- Fr3Ge2Cl7 in No. 139: r2SCAN + spin-orbit coupling r2SCAN gap with SOC 1.37 eV
- Ga2CaSe4 in No. 66: r2SCAN + spin-orbit coupling r2SCAN gap with SOC 2.08 eV